PBE+D3(BJ) predicts that trigonal Mo2S2SeTe in P3m1 (ε_biax = -2.4% in the (0001) plane) has a volume per atom of 18.6 Å3/atom. SevenNet-l3i5 (machine-learned potential) predicts that orthorhombic ordered Hf0.25Ti0.75O2 in Cmmm has a volume per atom of 9.8 Å3/atom.